* MnNi<sub>6</sub>Sb (No. 187), Ag-for-Ni substitution (Ag<sub>Ni</sub>) (site 2 of 2), substitution level 1/18: r2SCAN (remark: not the ground state) mean density of states in a window of roughly ±0.4 eV centred on E<sub>F</sub> 0.733 states/eV per atom, degree of spin polarisation around E<sub>F</sub> -38.12 %, total spin magnetic moment of the cell 18.79 Bohr magnetons, maximum spin magnetic moment on a single atom 3.910 Bohr magnetons
* Ag<sub>4</sub>Au<sub>5</sub>In<sub>3</sub> (No. 8): BLYP (remark: doubtful) mean density of states in a window of roughly ±0.4 eV centred on E<sub>F</sub> 0.263 states/eV per atom
* AsLaPd (No. 194), (11-20) face, 6.5 Å thin film: PET-OMAD-S (machine-learned potential) surface formation energy 1.16 J/m²
* TbTaO4 (C2/c), (010) surface, 10.9 Å film: PBEsol maximum spin magnetic moment on a single atom 5.864 Bohr magnetons
* Hf6NiTe2 (P31m), P substituting for Te, 1 in 6: AM05 (remark: doubtful: it includes the strain energy of another functional's geometry) ΔE<sub>sub</sub> -1.35 eV
* ordered Sb<sub>2</sub>Se<sub>0.5</sub>STe<sub>1.5</sub> (No. 8): rev-vdW-DF2 lattice constant a 7.171 angstrom, b lattice parameter 4.138 angstrom, lattice parameter c 19.49 angstrom, mass per unit volume 5.862 g/cc, average nearest-neighbour interatomic distance 2.882 angstrom, mean interatomic distance between selenium and its 3 nearest neighbouring atoms 2.831 angstrom
* Nb2Rh2InSb (I-42d), (110) surface, 4.3 Å film: PET-OMAD-S (machine-learned potential) surface formation energy 1.76 J/m²
* Al<sub>2</sub>Fe (No. 70): HISS (remark: doubtful: the cells may be in different spin or electronic states, so their differences needn't come from the stated change) calculated maximum gap around the Fermi energy 0.781 eV
* Bi2Te3-type In<sub>2</sub>Te<sub>3</sub>, Nb-for-In substitution (Nb<sub>In</sub>), substitution level 1/14: LDA (remark: doubtful: it includes the strain energy of another functional's geometry) ΔE<sub>sub</sub> 0.23 eV
* Ge<sub>11</sub>Sn (No. 5), Sb-for-Ge substitution (Sb<sub>Ge</sub>) (site 4 of 6), substitution level 1/22: SevenNet-l3i5 (machine-learned potential) ΔE<sub>sub</sub> 0.10 eV
* C<sub>2</sub>GeTi<sub>4</sub>Zn (No. 187), (11-20) face, 4.6 Å thin film: r2SCAN work function Φ 3.47 eV
* Al<sub>2</sub>MgO<sub>4</sub> (No. 141), As-for-Mg substitution (As<sub>Mg</sub>), substitution level 1/4: r2SCAN ΔE<sub>sub</sub> 7.90 eV
* Ag<sub>2</sub>InSSe<sub>2</sub> (No. 9), (010) face, 6.2 Å thin film: PBEsol mean density of states in a window of roughly ±0.2 eV centred on E<sub>F</sub> 0.752 states/eV per atom
* Pb<sub>4</sub>Se<sub>5</sub>Sn (No. 166), S-for-Se substitution (S<sub>Se</sub>) (site 2 of 3), dopant: S, 20%: HSE06 calculated maximum gap around the Fermi energy 0.532 eV, calculated highest occupied to lowest unoccupied eigenvalue gap 0.532 eV
* Ba<sub>2</sub>PdPt (No. 11), (100) face, 11.4 Å thin film: HSE06 calculated band gap 0.00 eV
* CsCl-type CoSi, Mo-for-Co substitution (Mo<sub>Co</sub>), substitution level 1/16: BEEF-vdW (remark: doubtful: it includes the strain energy of another functional's geometry) ΔE<sub>sub</sub> 0.49 eV